{"formula": "Sr2GdO4", "sg": "Pbam", "xc": "PBEsol", "average DOS within approximately ±0.4 eV of the Fermi level [states/eV per atom]": 0.421, "modulus of rigidity (Hill average) [GPa]": 43.36, "Young's modulus E in the Hill approximation [GPa]": 113.4, "maximum atom-resolved spin moment [μ_B]": 6.609, "Voigt-Reuss-Hill Poisson ratio ν_VRH": 0.308, "polycrystalline P-wave velocity [km s⁻¹]": 5.103}
{"formula": "Ni2AgZnF8", "sg": "Cmmm", "case": "neutral Ag_{Ni} center, supercell size: 24 atoms", "xc": "HSE06", "remark": "not the ground state", "average DOS within approximately ±0.4 eV of the Fermi level [states/eV per atom]": 0.001, "total magnetization of the cell [μ_B]": 5, "maximum atom-resolved spin moment [μ_B]": 1.779}
{"formula": "Pt2B", "sg": "P63/mmc", "case": "Ag_{Pt} center, 1 out of 16", "xc": "SCAN+rVV10", "average DOS within approximately ±0.4 eV of the Fermi level [states/eV per atom]": 0.444}
{"formula": "HfZrTaSe6", "sg": "P3m1", "case": "Bi_{Ta} center, 1 out of 4", "xc": "rVV10", "average DOS within approximately ±0.4 eV of the Fermi level [states/eV per atom]": 0.240}
{"formula": "Y6SiTe3S2", "sg": "C2/m", "xc": "N12", "average DOS within approximately ±0.4 eV of the Fermi level [states/eV per atom]": 0.384}
{"formula": "NiIn4Ag", "sg": "P4/mmm", "xc": "PBEsol", "average DOS within approximately ±0.4 eV of the Fermi level [states/eV per atom]": 0.463}
{"formula": "delta-Al3Ni2", "case": "Zr_{Al} center (6-fold site), 1 out of 18", "xc": "rev-vdW-DF2", "average DOS within approximately ±0.4 eV of the Fermi level [states/eV per atom]": 0.314}
{"formula": "Ba2IrPt3Ge4", "sg": "P-4m2", "case": "neutral Pt_{i} center, supercell size: 30 atoms", "xc": "HSE06", "average DOS within approximately ±0.4 eV of the Fermi level [states/eV per atom]": 0.364}
{"formula": "ScZr5N6", "sg": "C2/m", "case": "O_{N} center (site 1 of 2), 1 out of 18", "xc": "GAM", "average DOS within approximately ±0.4 eV of the Fermi level [states/eV per atom]": 0.324}
{"formula": "WAs2", "sg": "C2/m", "case": "Sn_{W} center, x_Sn = 16.7%", "xc": "HSE03", "average DOS within approximately ±0.4 eV of the Fermi level [states/eV per atom]": 0.373}
{"formula": "Ta2MnOs", "sg": "P4/mmm", "xc": "MS-PBEl", "average DOS within approximately ±0.4 eV of the Fermi level [states/eV per atom]": 0.666, "maximum atom-resolved spin moment [μ_B]": 0.000}
{"formula": "HfZr3Zn2In5", "sg": "Pm", "xc": "r2SCAN+SOC", "average DOS within approximately ±0.4 eV of the Fermi level [states/eV per atom]": 0.389, "ΔH_mix relative to Zr4Zn2In5 (P2/m) and Hf4Zn2In5 (P2/m) [meV per atom]": -2.276}
{"formula": "NbIr", "sg": "Pmma", "case": "Mg_{Nb} center (site 2 of 2), 1 out of 12", "xc": "AM05", "average DOS within approximately ±0.4 eV of the Fermi level [states/eV per atom]": 0.741}
{"formula": "BaMg8Al4", "sg": "I4/mmm", "case": "neutral V_{Mg} center (10-fold site), supercell size: 52 atoms", "xc": "r²SCAN", "average DOS within approximately ±0.4 eV of the Fermi level [states/eV per atom]": 0.380}
{"formula": "Ta3Ru3GeSi2", "sg": "P-62m", "xc": "PBEsol", "average DOS within approximately ±0.4 eV of the Fermi level [states/eV per atom]": 0.609, "modulus of rigidity (Hill average) [GPa]": 109.7, "Young's modulus E in the Hill approximation [GPa]": 287.8, "C11 [GPa]": 410.4, "C12 [GPa]": 178.4, "C13 [GPa]": 193.9}
{"formula": "BaY2S3", "sg": "P-3m1", "case": "Br substituting for S (next to 3 Ba and 3 Y), 8.33% Br", "xc": "BEEF-vdW", "average DOS within approximately ±0.4 eV of the Fermi level [states/eV per atom]": 0.409}